Calculated properties

Mg_4 on clean GaAs(110) (lowest-energy isomer identified, without surface reaction) was studied in DFT (PBEsol) (remark: the same calculation in r2SCAN+rVV10 missed its lab check; a larger cell may hold a lower, longer shape; the flat form isn't level), where its binding energy per atom against isolated adatoms (positive if bound) equals -0.03 eV, its energy per atom relative to the bulk metal equals 0.22 eV, its binding energy per atom against free atoms (positive if bound) equals 1.49 eV and its energy to split into adsorbed clusters of 2 and 2 atoms equals 0.42 eV. Within DFT (PBEsol), a 4-atom Cu cluster on Si(100)-(2×1), with one Cl on each dimer atom (lowest form found, unreacted with the surface) (remark: the same calculation in r2SCAN+rVV10 missed its lab check; an atom lies within the surface; includes the cost of raising sunken adatoms to the surface; rests on an intact structure that is metastable against reacting with the surface) is found to have a binding energy per atom against isolated adatoms (positive if bound) of 0.35 eV and an energy to detach one atom as an isolated adatom of 0.50 eV.